| Compound | Space group | System | Functional | Remark | Result |
|---|---|---|---|---|---|
| trigonal Hf2S3Se | P3m1, no. 156 | substitutional arsenic on the sulfur site (AsS) (site 1 of 6), 16.7% As doping | DFT-LDA | - | calculated highest occupied to lowest unoccupied eigenvalue gap 0.000 eV |
| triclinic InGa3PSb3 | P1, no. 1 | - | r2SCANh | doubtful | calculated highest occupied to lowest unoccupied eigenvalue gap 0.048 eV |
| monoclinic Ba2Cu2Cd2S5 (barium copper cadmium sulfide) | C2/m, no. 12 | substitutional nickel on the copper site (NiCu), site fraction 1/6 | optB88-vdW | - | calculated highest occupied to lowest unoccupied eigenvalue gap 0.302 eV |
| In4SiS4 | Cc | Mg substituting for In (site 3 of 4), 1 in 16 | r2SCAN-L | - | calculated highest occupied to lowest unoccupied eigenvalue gap 0.000 eV |
| orthorhombic Rb2PdCl3I | Amm2, no. 38 | - | HSE06 hybrid DFT | - | calculated highest occupied to lowest unoccupied eigenvalue gap 2.270 eV |
| YInO3 | P63cm | Cd substituting for Y (site 2 of 2), 1 in 6 | DD-RSH-CAM | - | calculated highest occupied to lowest unoccupied eigenvalue gap 0.000 eV; net magnetic moment of the simulation cell (spin only) 1 Bohr magnetons; maximum local spin moment 0.172 Bohr magnetons |
| monoclinic TiAl2Br8 (titanium aluminum bromide) | C2/c, no. 15 | substitutional mercury on the aluminum site (HgAl), site fraction 1/8 | HISS | - | calculated highest occupied to lowest unoccupied eigenvalue gap 1.726 eV; net magnetic moment of the simulation cell (spin only) 7 Bohr magnetons; maximum local spin moment 1.739 Bohr magnetons |
| monoclinic Pb5HgTe6 (lead mercury telluride) | C2/m, no. 12 | neutral tellurium vacancy (VTe) (site 2 of 2), 36-atom supercell | optB86b-vdW | - | calculated highest occupied to lowest unoccupied eigenvalue gap 0.000 eV |
| orthorhombic LaInO3 | Pnma, no. 62 | substitutional rhenium on the indium site (ReIn), 25% Re doping | DD-RSH-CAM | - | calculated highest occupied to lowest unoccupied eigenvalue gap 2.253 eV; net magnetic moment of the simulation cell (spin only) 2 Bohr magnetons; maximum local spin moment 1.279 Bohr magnetons |
| Ti2PtNiGe2 | P-4m2 | neutral Ge-on-Ni antisite, 24-atom cell | HSE06 hybrid DFT | doubtful: the moment doesn't fit the electron count, so bands are partly filled on this k-mesh | calculated highest occupied to lowest unoccupied eigenvalue gap 0.000 eV; net magnetic moment of the simulation cell (spin only) 2.75 Bohr magnetons; maximum local spin moment 0.537 Bohr magnetons |
| monoclinic Ga4P3As | Pm, no. 6 | neutral phosphorus vacancy (VP) (site 4 of 6), 32-atom supercell | r2SCAN meta-GGA | - | calculated highest occupied to lowest unoccupied eigenvalue gap 0.000 eV |
| trigonal Te | P3121, no. 152 | calcium substitutional (CaTe), 11.1% Ca doping | DFT (PBEsol) | - | calculated highest occupied to lowest unoccupied eigenvalue gap 0.000 eV |